Calculated properties

| formula | space group | system | functional | result |
|---|---|---|---|---|
| 2H-NbS2 | P6_3/mmc, No. 194 | S 2p core level, reference: 2H-TaS2, in space group 194 | r²SCAN | EB measured from E_VBM 160.77 eV; core-level shift -0.04 eV; initial-state CLS -0.11 eV; core-level shift due to final-state effects 0.07 eV |
| CaZn2F6 | P-31m | - | r²SCAN | dNN(Zn–F) 2.03 Å; dNN(Ca–F) 2.28 Å |
| GdScBr6 | C2, No. 5 | absolute temperature 300 K | r2SCAN+rVV10 | frequency at which the normalised accumulated lattice thermal conductivity for 100 nm crystallites reaches 50% 25 cm-1; frequency at which the normalised accumulated lattice thermal conductivity for 100 nm crystallites reaches 90% 79 cm-1 |
| Nd4Cu2O7 | C2/m, No. 12 | - | r²SCAN | high-frequency relative permittivity 4.98; ionic part of the relative permittivity 17.3; refractive index 2.23; Δn 0.123; below-gap reflectance 0.145; electronic polarisability 26.2 Å³ per formula unit |